Computed values

optB88-vdW//r²SCAN+rVV10 predicts that the reaction Hf(NMe2)4 → HfC8H24N4(H)* (in which the surface's O-H bond parts, with what it took from the surface in brackets; Hf(NMe2)4 = tetrakis(dimethylamido)hafnium) at a full inhibitor layer of benzotriazole (bound by benzotriazole + OH* → C6H4N3* + H2O; 4.2 per nm²) on non-crystalline HfO2 with 6.7 surface OH groups per square nanometer (1.19 nm² periodic slab model) (remark: not checked against measurements; one patch of a glass that a learned potential made; the inhibitors move aside, over an unknown barrier) has an ETS − E(separated reactants) of 1.29 eV and an activation barrier from the adsorbed state of 2.38 eV.
optB88-vdW//r²SCAN+rVV10 gives the reaction Ge-H* + MoF6 → Ge-MoF5* + HF on Si0.5Ge0.5(100)-(2×1):H (1 H per dimer atom) (1.22 nm² periodic slab model) (remark: r2SCAN+rVV10 missed its lab check on barriers; a higher saddle may lie on the way; one random arrangement of the alloy; the path was followed in a higher electronic state) an ETS − E(separated reactants) of 0.76 eV.
optB88-vdW//r²SCAN+rVV10 gives the reaction Ru(EtCp)(dmpd) → C14H19Ru* + H* (by C-H scission; Ru(EtCp)(dmpd) = (2,4-dimethylpentadienyl)(ethylcyclopentadienyl)ruthenium) at a full inhibitor layer of 3-hexyne (bound by hexyne → C6H9* + ½ H2; 2.7 per nm²) on Cu(111) (clean surface) (1.48 nm² periodic slab model) (remark: not checked against measurements; an unconfirmed saddle; the inhibitors move aside, over an unknown barrier) an ETS − E(separated reactants) of 1.11 eV, an activation barrier from the adsorbed state of 1.94 eV and an increase in TS energy caused by the inhibitor, relative to the uninhibited surface, each at its best site of 0.92 eV.
rev-vdW-DF2//r²SCAN+rVV10 predicts that the reaction Ru(chd)(CO)3 → Ru(chd)(CO)2* + CO* (Ru(chd)(CO)3 = tricarbonyl(1,3-cyclohexadiene)ruthenium) at a full inhibitor layer of 3-hexyne (bound by hexyne → C6H9* + ½ H2; 2.8 per nm²), less one molecule per cell, on bare TiN(100) surface (1.78 nm² periodic slab model) (remark: not checked against measurements; from a constrained structure, not a true saddle) has an ETS − E(separated reactants) of 0.30 eV, an activation barrier from the adsorbed state of 1.01 eV and an increase in TS energy caused by the inhibitor, relative to the uninhibited surface, each at its best site of 0.76 eV.
r²SCAN+rVV10 predicts that the reaction Ru(tmm)(CO)3 → Ru(tmm)(CO)2* + CO (Ru(tmm)(CO)3 = tricarbonyl(trimethylenemethane)ruthenium) at a full inhibitor layer of phenylphosphonic acid (bound by PhPO3H2 + OH* → PC6H6O3* + H2O; 3.4 per nm²) on amorphous SiO2 with 4.1 OH per nm² (1.45 nm² cell) (remark: not checked against measurements; from a constrained structure, not a true saddle; one patch of a glass that a learned potential made; the slab has a lower form) has an ETS − E(separated reactants) of 5.71 eV, an activation barrier from the adsorbed state of 6.29 eV and an increase in TS energy caused by the inhibitor, relative to the uninhibited surface, each at its best site of 4.67 eV.
rev-vdW-DF2//r²SCAN+rVV10 predicts that the reaction MoOCl4 → MoOCl3* + Cl* on (110)-oriented W with a (2×1) superstructure of O in threefold hollows (one O per two surface W atoms) (1.13 nm² periodic slab model) (remark: r2SCAN+rVV10 missed its lab check on barriers; a structure isn't fully relaxed) has an ETS − E(separated reactants) of -2.43 eV.
r²SCAN+rVV10 gives the reaction [C11H26NSi]* + Hf(NMe2)4 → NMe2* + [C11H26NSi]Hf(NMe2)3* (Hf(NMe2)4 = tetrakis(dimethylamido)hafnium) at a full inhibitor layer of (dimethylamino)dimethyl(octyl)silane (bound by SiMe2(nOct)(NMe2) → SiC12H28N* + ½ H2; 1.9 per nm²), less one molecule per cell, on Ru(0001) (clean surface) (1.57 nm² periodic slab model) (remark: not checked against measurements; from a constrained structure, not a true saddle; the reference layer relaxed to a lower form) an ETS − E(separated reactants) of 1.44 eV and an activation barrier from the adsorbed state of 2.67 eV.
rev-vdW-DF2//r²SCAN+rVV10 predicts that the reaction MoO2Cl2 → MoO2Cl* + Cl* at a full inhibitor layer of butanethiol (bound by BuSH → C4H9S* + ½ H2; 5.0 per nm²), less one molecule per cell, on (110)-oriented Mo with a (2×1) superstructure of O in threefold hollows (one O per two surface Mo atoms) (1.82 nm² periodic slab model) (remark: not checked against measurements; from a constrained structure, not a true saddle; the reference layer relaxed to a lower form; the top may be a constrained point on the way into the layer) has an ETS − E(separated reactants) of -0.03 eV and an increase in TS energy caused by the inhibitor, relative to the uninhibited surface, each at its best site of 1.67 eV.
r²SCAN+rVV10 predicts that the reaction Ta(NMe2)5 → Ta(NMe2)4* + NMe2* (Ta(NMe2)5 = pentakis(dimethylamido)tantalum) at a full inhibitor layer of aniline (bound by aniline → C6H6N* + ½ H2; 3.9 per nm²) on bare cubic TaN(100), distorted (1.54 nm² periodic slab model) (remark: not checked against measurements; a structure isn't fully relaxed; from a constrained structure, not a true saddle; its electronic state is in doubt; the ideal slab's distortion is peculiar to this cell) has an ETS − E(separated reactants) of 5.88 eV, an activation barrier from the adsorbed state of 6.60 eV and an increase in TS energy caused by the inhibitor, relative to the uninhibited surface, each at its best site of 8.61 eV.
optB88-vdW//r²SCAN+rVV10 gives the reaction Mo(C6H6)* + H2 → Mo(H2)* + C6H6 (with further changes of bonds, with the co-reactant's H-H bond parted) on Si(100)-(2×1), with one H on each dimer atom, carrying the product of Mo(C6H6)2 → Mo(C6H6)* + C6H6 (1.18 nm² periodic slab model) (remark: not checked against measurements; a lower path may exist; other bonds change too; the precursor's own reaction is doubtful; the products lie above the transition state; the reference surface isn't in its lowest form; the reference surface relaxed to a lower form; the saddle covers only an earlier part of the step) an ETS − E(separated reactants) of 0.19 eV.
r²SCAN+rVV10 gives the reaction [C6H6N]* + WOCl4 → Cl* + [C6H6N]WOCl3 at a full inhibitor layer of aniline (bound by aniline + OH* → C6H6N* + H2O; 4.5 per nm²) on non-crystalline Al2O3 with 7.2 surface OH groups per square nanometer (1.11 nm² periodic slab model) (remark: not checked against measurements; from a constrained structure, not a true saddle; one patch of a glass that a learned potential made; the constraint may raise the top; the slab has a lower form) an ETS − E(separated reactants) of 1.66 eV and an activation barrier from the adsorbed state of 2.18 eV.
optB88-vdW//r²SCAN+rVV10 gives the reaction Hf(NEtMe)4 → C12H31HfN4* + H* (by C-H scission; Hf(NEtMe)4 = tetrakis(ethylmethylamido)hafnium) on native-oxide model for ruthenium consisting of a disordered RuO2 layer on Ru(0001) with 3.8 OH per square nanometre (1.57 nm² periodic slab model) (remark: r2SCAN+rVV10 missed its lab check on barriers; a structure isn't fully relaxed; its electronic state is in doubt; one patch of a glass that a learned potential made) an ETS − E(separated reactants) of -2.41 eV.
r²SCAN+rVV10 predicts that the reaction Co(C5H5)* + H2 → CoH(C5H5)* + H* (with that H on an atom that held the fragment) on amorphous Si3N4 with 4.3 NH2 and 4.3 NH per nm², carrying the product of N-H* + CoCp2 → N-Co(C5H5)* + CpH (1.16 nm² periodic slab model) (remark: not checked against measurements; its edge-sharing tetrahedra may be unusually reactive; one patch of a glass that a learned potential made; the precursor's own reaction is doubtful; the reference surface relaxed to a lower form; the slab has a lower form) has an ETS − E(separated reactants) of 0.38 eV and a ΔE, separated reactants → adsorbed products, annealed surface of -0.64 eV.
rev-vdW-DF2//r²SCAN+rVV10 predicts that the reaction O-[C4H12NSi]* + Hf(NMe2)4 → O-Hf(NMe2)3* + [C4H12NSi]NMe2 (Hf(NMe2)4 = tetrakis(dimethylamido)hafnium) at a full inhibitor layer of bis(dimethylamino)dimethylsilane (bound by SiMe2(NMe2)2 + H* → SiC4H12N* + C2H7N; 2.8 per nm²) on wurtzite CoO(0001) with 5.7 bridging OH per nm² (a model of cobalt's native oxide) (1.40 nm² cell) (remark: not checked against measurements; from a constrained structure, not a true saddle; other bonds change too; this method nearly closes the oxide's gap) has an ETS − E(separated reactants) of 4.03 eV and an activation barrier from the adsorbed state of 4.61 eV.